Simulation summary

| Formula | Symmetry | Theory | Result |
|---|---|---|---|
| CsAu4Ga4 | No. 87 | r2SCAN | density ρ 10.03 g/cm3; energy above the convex hull of competing phases -10 meV atom⁻¹; cohesive energy per atom 3.18 eV per atom; N(EF) 0.19 per eV per atom |
| Cu2NiTiO4 | C2/c | r²SCAN+U | formation energy -1.76 eV per atom |